Calculations on Sc2NBr3 [Ibam, orthorhombic] (under an applied pressure of 3 GPa) with WC yield a hole conductivity effective mass (directional harmonic mean) of 0.535 m_0.
Calculations on β-K2Hg3Ge2S8 with r2SCAN+D3(BJ) yield a hole conductivity effective mass (directional harmonic mean) of 0.792 m_0.
Calculations on SnZn5S6 [P3m1, trigonal] with vdW-DF-cx (remark: doubtful: the gap is so narrow that the bands may be inverted) yield a hole conductivity effective mass (directional harmonic mean) of 0.547 m_0.
Calculations on AlB3N4 [Imm2] with PBE+D3(BJ) (remark: doubtful) yield a hole conductivity effective mass (directional harmonic mean) of 1.119 m_0.